According to r2SCAN+rVV10, Zn(HSeO3)2·2H2O (space group P21/c) has a ΔE_f of -1.1 eV/atom. As measured, Zn(HSeO3)2(H2O)2 (phase not stated) has a formation enthalpy of -1775.3 kJ/mol, or -1.0823 eV/atom (298 K, approximate, derived from dissolution enthalpy, acid solution calorimetry).
At the r2SCAN+rVV10 level, Cs3CePu2Te6 (space group C2/m) shows a ΔE_f of -1.5 eV/atom.
According to DFT-r2SCAN, Ta6VAl (space group Pm-3) has a ΔE_f of -0.1 eV/atom.
According to DFT-r2SCAN, orthorhombic YBO3 (space group Ama2, No. 40) has a ΔE_f of -3.3 eV/atom.
At the r2SCAN+rVV10 level, monoclinic In2ThCl6 (space group P2_1/c, No. 14) shows a ΔE_f of -1.8 eV/atom.
At the DFT-r2SCAN level, monoclinic Hf2Au6In (space group C2/m, No. 12) shows a ΔE_f of -0.5 eV/atom.
At the r2SCAN+rVV10 level, tetragonal CuGe2Te4 (space group P-42m, No. 111) shows a ΔE_f of 0.0 eV/atom.
At the DFT-r2SCAN level, V2Cr3Ge (space group P63/mmc) shows a ΔE_f of 0.0 eV/atom.
According to DFT-r2SCAN, Ba6Pt2Se (space group R3) has a ΔE_f of -0.9 eV/atom.
According to DFT-r2SCAN, rhombohedral Rb2ZnPu3O12 (space group R-3m, No. 166) has a ΔE_f of -2.3 eV/atom.
At the r2SCAN+rVV10 level, AgCoTe2 (space group R-3m) shows a ΔE_f of 0.0 eV/atom.
According to r2SCAN+rVV10, monoclinic C10H14O2 (space group P2_1, No. 4) has a ΔE_f of -0.2 eV/atom.
At the DFT-r2SCAN level, monoclinic Y4SbAsS2 (space group P2/m, No. 10) shows a ΔE_f of -1.9 eV/atom.
According to DFT-r2SCAN, orthorhombic Ni4RuZn5 (space group Pmmm, No. 47) has a ΔE_f of -0.2 eV/atom.
At the r2SCAN+rVV10 level, rhombohedral K4U3PuS8 (space group R-3m, No. 166) shows a ΔE_f of -1.8 eV/atom.
At the r2SCAN+rVV10 level, rhombohedral RbTlIn2I6 (space group R3, No. 146) shows a ΔE_f of -0.8 eV/atom.
At the r2SCAN+U+rVV10 level, CsAgCo2Cl6 (space group C2/c) shows a ΔE_f of -1.2 eV/atom.
At the DFT-r2SCAN level, monoclinic Ca2HfRuO6 (space group P2_1/c, No. 14) shows a ΔE_f of -2.8 eV/atom.
At the DFT-r2SCAN level, tetragonal Ni6GaAl (space group P4/mmm, No. 123) shows a ΔE_f of -0.4 eV/atom.
According to DFT-r2SCAN, monoclinic K3CuF6 (space group P2_1/c, No. 14) has a ΔE_f of -2.6 eV/atom.
At the DFT-r2SCAN level, monoclinic In6Sn5 (space group C2/m, No. 12) shows a ΔE_f of 0.1 eV/atom.
At the DFT-r2SCAN level, tetragonal Hf3Ir2Zn (space group P4/mmm, No. 123) shows a ΔE_f of -0.7 eV/atom.
According to DFT-r2SCAN, orthorhombic Sr4Ag3Sn (space group Pmm2, No. 25) has a ΔE_f of -0.4 eV/atom.
At the r2SCAN+U level, La3CoGa2O9 (space group P-3m1) shows a ΔE_f of -2.9 eV/atom.